Simulation summary

According to DD-RSH-CAM, In substituting for Ti (In_Ti) in rhombohedral barium titanate has a distance from the In atom to its nearest neighbour, O (charge +1) of 2.11 Å, a displacement of the In atom from the lattice site (charge +1) of 0.16 Å, a distance from the In atom to its nearest neighbour, O (charge -1) of 2.13 Å and a displacement of the In atom from the lattice site (charge -1) of 0.19 Å.